Formula, Space group, System, Functional, Result
PbGe2, Imm2, -, DFT-PBEsol, formation energy from the elements 0.21 eV atom⁻¹
tetragonal Fr5HBr4, #87, -, r²SCAN+D4, "relative permittivity εr (electronic contribution, averaged over directions) 2.632; orientationally averaged refractive index in the long-wavelength limit 1.622; optical birefringence (extraordinary minus ordinary) -0.003"
monoclinic CdSnO3, #11, uniaxial strain ε = -0.75% along [010], DFT-r2SCAN, atomic volume 14.9 Å³/atom
rhombohedral ordered GaP0.6Sb0.4, #160, -, PET-OMat-S (machine-learned potential), lowest zone-center optical phonon frequency (negative if imaginary) 34.98 cm-1
tetragonal Cu6TaVTe8, #115, -, DFT-HSE06, formation energy from the elements -0.38 eV atom⁻¹
trigonal HfPtSSe3, #156, +4.5% isotropic strain within the (0001) plane, optB88-vdW, calculated min. direct gap 0.531 eV
trigonal AlBP2, #156, under 3 GPa, DFT-r2SCAN, atomic volume 15.5 Å³/atom
hexagonal BaPbSe2, #194, -, MACE-MPA-0 (machine-learned potential), lowest zone-center optical phonon frequency (negative if imaginary) 28.14 cm-1